Calculated properties

Within PBEsol ΔSCF on r2SCAN+rVV10 geometries, a C atom (in a molecule with no bond to the surface; bonded to 2 H, C and I) of intact adsorbed EtI on non-crystalline SiO2 carrying 4.1 OH per nm² of surface (at a coverage of 0.69/nm²) (remark: not checked against measurements; one small patch, and a learned potential made the glass; the surface is metastable, as it has a lower form) is found to have a core-level C 1s binding-energy shift (relative to C bonded to 2 H, C and I in gaseous EtI) of -0.66 eV.